{"compound": "B–N bond cleavage in B(NH2)(OH)–NHB(NH2)2 (cluster model of BN) by aqueous HF with H3O⁺", "system": "extra explicit H2O: 3, etchant: 1 mol/L, preassociated, mechanism: associative", "method": "ωB97M-V/C-PCM//B3LYP-D4", "remark": "this method missed its lab check; probably overstates the barrier, as another protonated group would leave first; rough, as its top isn't a saddle", "Δ‡G at 25 °C (greatest increase from the reactants or any preceding local minimum) [kJ mol⁻¹]": 64.4, "log10 k (Eyring, per bond, k in s⁻¹, 25 °C, 1 M preassociated etchant)": 1.5}
{"compound": "α-silicon nitride", "space_group": "P31c", "system": "yttrium substituting for silicon, Wyckoff position 6c, coordinated by 4 N at an average distance of 1.74 Å, most favourable growth conditions, Δμ_Y = -3.22 eV and Δμ_Si = -1.6 eV relative to the elemental phases", "method": "r²SCAN with HSE06 band edges", "remark": "not converged with the cell's size; not checked against measurements", "formation energy in the -2 charge state with the Fermi level at the valence band maximum [eV]": 12.44}
{"compound": "the reaction SiHBr2* → SiBr2* + H* on Si-terminated Mo5Si3(110)", "method": "RPBE//rev-vdW-DF2", "activation barrier relative to the adsorbed reactant [eV]": 0.72}
{"compound": "dissociation of adsorbed H2O2 into adsorbed OOH and H on O-precovered Rh(111) (11.9 O atoms per nm²)", "system": "slab cell with a surface area of 1.01 nm²", "method": "harmonic transition-state theory on rev-vdW-DF2", "remark": "this method missed its lab check on clean surfaces' barriers", "log10 of the forward rate constant in s⁻¹ at 200 °C": 2.6, "log10 of the forward rate constant in s⁻¹ at 300 °C": 4.4, "log10 of the forward rate constant in s⁻¹ at 400 °C": 5.6, "log10 of the reactive sticking coefficient at 300 °C, neglecting site blocking by the layer": -6.4}
{"compound": "silicon", "system": "substitutional palladium", "observed": "Si (Fd-3m): defect level above the valence band 0.3 eV (for Pd, donor, substitutional), defect level above the valence band 0.33 eV (for Pd, donor, +/0)", "method": "HSE06", "remark": "less sure for a partly filled d or f shell", "(0/+1) donor level above the valence band [eV]": 0.38, "(0/+1) donor level below the conduction band [eV]": 0.77}
{"compound": "clean (010) surface of β-Ga2O3", "system": "C atom (bonded to 3 H and C; C-C 1.52 Å) of intact adsorbed acetylacetone (enol), surface coverage 0.73 nm⁻²", "method": "HSE06 ΔSCF on r²SCAN+rVV10 geometries", "remark": "its lab check passed, but had no case like this; the surface is metastable, as it has a lower form; at best metastable, as a reacted form is lower; a bond of the surface opens", "E_B(C 1s) (adsorbate-free surface E_vac = 0, calibrated to one experimental line) [eV]": 289.96}
{"compound": "Pca2₁ HfO2 with 6.25% Y on cation sites, compensated by vacancies on 1.56% of O sites", "system": "(001) film with ε_xx = ε_yy = 0% in the film plane, one Hf30Y2O63 SQS supercell, homogeneous reversal, former spacer layers carrying the polarization afterwards and former polar layers acting as spacers", "method": "r²SCAN+rVV10", "transition-state cell volume normalised by the number of cation sites [Å^3]": 33.49, "computed bandgap energy (at the transition state) [eV]": 4.32}
{"compound": "hydrogen-terminated germanium (111) with one Ge-H bond per top-layer atom", "system": "etch step (*Ge)SiH(OH)2 + H2O(g) → *GeH + SiH(OH)3(g) (H2O breaking the last Si-Ge back bond), A_cell = 1.25 nm²", "method": "HSE06-D3(BJ)//r²SCAN+rVV10", "remark": "its k-points omit Γ, so the gap may be too wide", "E_LUMO − E_vac of the slab (after the step, any gaseous product desorbed) [eV]": -3.05}
{"compound": "corundum (aluminum oxide)", "system": "carbon substituting for oxygen, charge state 0, 2 unpaired spins", "method": "HSE06", "on-site force constant of C along the softest direction [eV/Å²]": 6.8, "intermediate principal value of the onsite force-constant tensor Φ_ii of the carbon atom [eV/Å²]": 16.3, "on-site spring constant k_max of carbon in the direction of greatest stiffness [eV/Å²]": 30.2}
{"compound": "amorphous In-Ga-Zn oxide (In:Ga:Zn = 4:1:1)", "system": "O atom (bonded to 1 In, 1 Ga and 2 Zn; 3.20 Å from the defect) at an O vacancy holding one H (charge -1; as H on metal; the missing O was bonded to 2 In, 1 Ga and 1 Zn; nearest metals Zn at 2.0 Å, In at 2.2 Å, In at 2.3 Å, Ga at 2.5 Å and Ga at 3.3 Å)", "method": "r2SCAN", "remark": "such values missed their lab check; a learned potential made the glass; it may ionize in a larger cell; metals trap two of the electrons, and in HSE06 such forms are almost never as stable as charge +1; the sign means little, as η is near 1", "¹⁷O quadrupole coupling constant (C_Q) [MHz]": 2.37, "η (EFG)": 0.99}
{"compound": "clean rutile TiO2 (110) surface", "system": "ordered monolayer of the phosphonic acid C12H11O3P (R-PO(OH)2 → RPO3H* + H*, R = biphenyl-4-yl, H* on a surface anion), 2-molecule cell, 5.23 molecules/nm²", "method": "rev-vdW-DF2", "remark": "sensitive to the slab's thickness; not every molecule is bonded to the surface; protons moved, so the layer isn't quite the equation's product", "average number of bonds to the surface [per molecule]": 1, "bond length ⟨r(O_mol–Ti_surf)⟩ [Å]": 2.08}
{"compound": "aluminum nitride", "system": "complex of silicon substituting for aluminum and a vacant aluminum site, spin state with total moment 2 μB for defect charge 0 and 1 μB for defect charge -1", "method": "r2SCAN", "remark": "such values missed their lab check", "Franck–Condon relaxation energy in charge state 0 after a vertical transition from charge state -1 [eV]": 0.53, "S (q = 0, from the q = -1 geometry)": 8.1, "effective vibrational energy ħΩ of the charge 0 state along the 0/-1 configuration coordinate [meV]": 53, "Franck–Condon relaxation energy in charge state -1 after a vertical transition from charge state 0 [eV]": 0.51, "S (q = -1, from the q = 0 geometry)": 7.2, "effective vibrational energy ħΩ of the charge -1 state along the 0/-1 configuration coordinate [meV]": 58}
{"compound": "a Se vacancy near the interface of amorphous Al2O3 on monolayer WSe2", "system": "1.5 Å into the monolayer WSe2 from interface 2, at a site bonded to 3 W", "method": "HSE06+D3(BJ)", "remark": "one site in one model; not converged with the cell's size; this method missed its lab check", "trap level E_t(-1/-2) measured from E_V of the WSe2 monolayer [eV]": 1.73, "(-1/-2) defect level below E_C of 1L WSe2 [eV]": 0.02, "(-1/-2) charge transition level above the VBM of amorphous Al2O3 [eV]": 3.92, "depth of the (-1/-2) defect level below the conduction band edge of amorphous Al2O3 [eV]": 1.51}
{"compound": "an O vacancy with added F near the interface of amorphous HfO2 on amorphous SiO2", "system": "2.0 Å into the amorphous HfO2 from interface 1", "method": "r2SCAN", "remark": "one site in one model; shallow levels aren't counted", "only stable charge state within the gap of amorphous HfO2 [e]": 1}
{"compound": "amorphous In-Ga-Zn-O (In:Ga:Zn = 5:1:3)", "system": "O atom (of a hydroxyl; neighbours Zn at 2.04 Å (which has 4 O), Zn at 2.04 Å (4 O), In at 2.26 Å (6 O); H at 0.978 Å; 0.98 Å from the defect) at interstitial H (charge -1; as a hydroxyl; nearest metals Zn at 2.6 Å, In at 2.6 Å, Ga at 2.6 Å, Zn at 2.6 Å and Ga at 2.7 Å)", "method": "r²SCAN ΔSCF", "remark": "a learned potential made the glass; it may ionize in a larger cell; metals trap two of the electrons, and in HSE06 such forms are almost never as stable as charge +1; includes a lasting rearrangement of the glass; without the cell's charged background, about 0.2 eV higher per unit of positive charge", "oxygen 1s core-level binding energy minus its mean value in the film without defects [eV]": 1.08}
{"compound": "InGaZnO4 glass", "system": "reaction In-O + H2 → In-H + H-O of one molecule with one In-O bond, at one 2.2 Å bond chosen for a low-lying TS, where the attacked In has 5 O neighbors and the leaving O has 2 Zn and 2 In, at 103°, 104° and 105° to the bond", "method": "r²SCAN+rVV10", "remark": "a learned potential made the glass; other bonds change too; reducing the cations instead may be far more favourable; includes a lasting rearrangement of the glass", "ZPVE contribution to the reaction energy ΔE_r (w.r.t. the gas-phase reactant and guest-free glass) [eV]": 0.22}
{"compound": "reaction Ru(Cp)* → Ru(cyclo[CCHCHCHCH])* + H* on Al/Ru-terminated RuAl(110)", "method": "rev-vdW-DF2", "C–H distance in the transition state, breaking bond [Å]": 1.63, "magnitude of the imaginary frequency at the transition state in the rigid-slab approximation [cm⁻¹]": 786, "net charge on the adsorbate at the saddle point (Bader partitioning) [e]": -0.73, "zero-point energy correction to the forward activation energy [eV]": -0.18}
{"compound": "adsorbed H2O → adsorbed OH + adsorbed H on Ru(0001) bearing 1.9 adsorbed chd per nm²", "system": "1.59 nm² cell, chd: 1,3-cyclohexadiene", "method": "harmonic transition-state theory on optB88-vdW//rev-vdW-DF2", "remark": "the same calculation in rev-vdW-DF2 missed its lab check on clean surfaces' barriers; any barrier to entering the layer is left out", "log10 of the reactive sticking coefficient at 300 °C, neglecting site blocking by the layer": -2.5}
{"compound": "GB diffusion of P in the Σ5 (310)[001] symmetric tilt GB of fcc Ir", "method": "PBEsol", "remark": "the same calculation in r2SCAN missed its lab check", "excess energy of P on a substitutional site over the most favorable P configuration there [eV]": 0.75, "interstitial or interstitialcy P defect energy, with the most stable P state there as zero [eV]": 0.00}
{"compound": "Mn substituted for Si at the (113) twin boundary in TiSi2 (C54 structure)", "system": "solute coverage 2.79 nm⁻², axes a < b < c", "method": "r2SCAN", "remark": "the solute changed the boundary's structure", "minimum Mn-Si internuclear distance [Å]": 2.27, "minimum Mn-Ti internuclear distance [Å]": 2.48, "net Bader charge of the Mn solute atom [e]": -0.45, "additional expansion perpendicular to the boundary plane vs. the clean boundary [Å]": -0.11}
{"compound": "4H-SiC", "space_group": "P63mc", "system": "Os on Si's site, 4H polytype, charge +2, spin 1, on the quasi-cubic site of Si, about C3v symmetry, nucleus: C with 4 Si at 1.87 to 1.90 Å, 3.64 Å from the atom with the most spin, mean of 6 alike", "method": "r²SCAN on HSE06 geometries", "atomic spin population (Voronoi partitioning) [electrons]": 0.006}
{"compound": "SiO2 on InGaZnO4 (both amorphous)", "system": "In atom (bonded to 6 O at 2.07 to 2.40 Å; 3.5 Å from the defect's centre; 2.0 Å into the amorphous InGaZnO4 from the interface) at a Ga vacancy with added H (charge +1; spin moment 1 μB; 2.8 Å into the amorphous InGaZnO4 from the interface) in a stack", "method": "HSE06 ΔSCF", "remark": "atoms' shifts narrowly missed their lab check; one small model of the interface; the mean of any spin-split line; includes a wider rearrangement of the stack", "In 3d chemical shift relative to the same atom in the absence of the defect [eV]": 0.81}
{"compound": "the aqueous cleavage of the Si-Si bond of Si(OH)3-Si(SiH3)3 (a cluster model of silicon) by HF", "system": "3 further explicit waters, etchant at 1 mol/L, associative path", "method": "ωB97M-V/SMD//B3LYP-D4", "remark": "this method missed its lab check", "electronic energy of the exit-channel complex relative to the separated-reactant asymptote [kJ mol⁻¹]": -155.9}
{"compound": "bimolecular gas-phase exchange RhH(CO)4 + In(CH3)3 → Rh(CH3)(CO)4 + InH(CH3)2", "method": "ωB97M-V//ωB97X-D3(BJ)", "quantum tunnelling correction factor at 100 °C from the Eckart model for the highest transition state": 1, "quantum tunnelling correction factor at 200 °C from the Eckart model for the highest transition state": 1, "quantum tunnelling correction factor at 300 °C from the Eckart model for the highest transition state": 1, "quantum tunnelling correction factor at 400 °C from the Eckart model for the highest transition state": 1}
{"compound": "amorphous In-Ga-Zn-O (In:Ga:Zn = 2:3:1)", "system": "metal with a share of the trapped electrons at interstitial H (charge -1; with two electrons trapped on metals)", "method": "LAK ΔSCF on r²SCAN geometries", "remark": "not checked against measurements; a learned potential made the glass; without the cell's charged background, about 0.2 eV higher per unit of positive charge; some sites may ionize in a larger cell; some sites aren't minima in HSE06; most sites include a lasting rearrangement of the glass; most sites are probably less stable than at charge +1", "Ga 2p BE shift vs. the defect-free film's Ga mean (average of 20 Ga sites) [eV]": -0.58, "minimum Ga 2p core-level binding-energy shift over 20 Ga sites (relative to the Ga mean in the defect-free film) [eV]": -1.03, "Ga 2p binding energy minus its mean over Ga atoms in the defect-free film, highest of 20 sites where the atom in question is Ga [eV]": 0.13}
{"compound": "indium(III) phosphide", "system": "complex of boron substituting for indium and hydrogen at an interstitial site, charge 0, spin 1/2, about C3v symmetry, nucleus: In with 4 P at 2.56 to 2.57 Å, 10.76 Å from the atom with the most spin, mean of 3 alike", "method": "DD-PBE0 on HSE06 geometries", "remark": "this charge is never the stable one", "atomic spin population (Voronoi partitioning) [electrons]": 0.001}
{"compound": "Pd6 cluster adsorbed on clean TiC(100)", "system": "not reacted with the substrate", "method": "RPBE", "remark": "the same calculation in r2SCAN+rVV10 missed its lab check", "energy of the heaped or upright form relative to the flat-lying form [eV]": 0.21}
{"compound": "hexagonal titanium diboride", "space_group": "P6/mmm", "system": "AlB2-type crystal, [2-1-10] shear loading on (0001), cell otherwise free to relax", "method": "PBEsol", "remark": "the same calculation in r2SCAN missed its lab check", "theoretical strength in shear τ_th (first local maximum of the Cauchy stress) [GPa]": 48.5}
{"compound": "amorphous Al3O3N", "system": "reaction Al-N + H2 → Al-H + H-N of one molecule with one Al-N bond, mean over 3 typical bonds", "method": "rev-vdW-DF2 on r²SCAN+rVV10 geometries", "remark": "the same calculation in r2SCAN+rVV10 missed its lab check on reaction energies; a learned potential made the glass; the search is unsure in glasses with a metal; at some sites the attacked bond doesn't fully break", "ΔE_rxn (vs. free molecule + empty glass, negative = favourable) [eV]": 1.91}
{"compound": "SrTiO3 glass", "system": "reaction Ti-O + H2 → Ti-H + H-O of one molecule with one Ti-O bond, one representative 1.99 Å bond forming angles of 86°, 97° and 101° at O, with 5 O ligands on the attacked Ti and 2 Ti and 2 Sr on the leaving O", "method": "PBE0-D3(BJ) on r²SCAN+rVV10 geometries", "remark": "the same calculation in r2SCAN+rVV10 missed its lab check on reaction energies; a learned potential made the glass; other bonds change too; the search is unsure in glasses with a metal; reducing the cations instead may be far more favourable", "ΔE_rxn (vs. free molecule + empty glass, negative = favourable) [eV]": 1.10}
{"compound": "O interstitial near the o-Hf0.5Zr0.5O2(100)/a-Al2O3 interface", "system": "0.6 Å into the orthorhombic Hf0.5Zr0.5O2 from interface 1, bonded to 1 Hf + 1 O + 1 Zr at charge 0, bonded to 2 Al + 1 Hf + 1 Zr at charge -2", "method": "TASK", "remark": "one site in one model; the defect moves or rebonds away from this site; its depth differs with its charge; the same calculation in HSE06 missed its lab check", "ε(0/-2) above the valence band of orthorhombic-phase Hf0.5Zr0.5O2 [eV]": 1.58}
{"compound": "H-covered cubic TaN(100) at a coverage of 7.8 H atoms/nm², starting from the clean surface", "system": "0.77 nm² slab cell", "method": "r²SCAN+rVV10", "remark": "a rebuilt layer, which a real surface needn't reach; from a provisional projection; r2SCAN+rVV10's magnetism here may be an artefact; the starting surface has a lower form", "⟨ICOHP⟩ of intact Ta–N back bonds, before modification, surface Ta sites taking up 1 added H [eV]": -4.11, "final-state average ICOHP of the unbroken back bonds to N of surface Ta atoms having 1 added H neighbours [eV]": -3.74}